Q: What does DFT-r2SCAN give for tetragonal SrZr3N4 in I4/mmm, tetragonal?
A: The modulus of elasticity in shear is 145 GPa and the E is 354 GPa.

Task: estimate the DFT-r2SCAN result for orthorhombic Ir3Ge2 in Cmcm, orthorhombic.
Answer: ΔHf -0.19 eV per atom

Task: estimate the DFT-r2SCAN result for boron dissolved at low concentration in 211 MAX phase Zr2AlC.
Answer: enthalpy of solution of B substituting for C -0.46 eV, E_sol(B_C) at the solubility limit 0.96 eV and volume change per B atom substituting for C 5.0 Å3

Q: What does DFT-r2SCAN give for monoclinic PbTi2O6 in C2/m, monoclinic?
A: The incompressibility is 160 GPa.

Task: estimate the G₀W₀@r2SCAN, with the vacuum from r2SCAN result for a (100) slab of magnesium aluminum oxide spinel in Fd-3m, cubic (against: GaN).
Answer: G₀W₀ ionisation potential (IP) 8.68 eV and G0W0 electron affinity -0.06 eV

Task: estimate the r2SCAN+rVV10 result for cubic ordered Mg0.75Zn0.25Te in P-43m, cubic.
Answer: average volume per atom 32.0 A^3/atom

Q: What does r2SCAN+rVV10 give for Ag2HgGeTe2S2 in C2?
A: The mass density is 6.25 g/cm^3, the energy relative to competing phases is 60 meV per atom and the atomization energy per atom is 2.95 eV per atom.

Task: estimate the DFT-r2SCAN result for NdPt2AlSi in P4/nmm.
Answer: incompressibility 148 GPa

Task: estimate the DFT-r2SCAN result for cubic Tb2PtZn in Fm-3m, cubic (remark: 4f levels left out).
Answer: calculated band gap Eg 0.00 eV

Q: What does DFT (LDA) give for tetragonal Zr3Ge in P4_2/n, tetragonal?
A: The mass density is 7.24 g/cm^3, the energy relative to competing phases is 8 meV per atom and the total DOS at the Fermi energy is 0.99 per eV per atom.

Task: estimate the r2SCAN+rVV10 result for a neutral Zn vacancy (V_Zn) in orthorhombic MgZn2O3 in Cmc2_1, orthorhombic.
Answer: total magnetic moment difference (cell with one vacancy minus perfect cell) 2 μB

Q: What does r2SCAN+rVV10 give for La2Ni2Cd in P4/mbm?
A: The modulus of elasticity in shear is 24 GPa and the E is 64 GPa.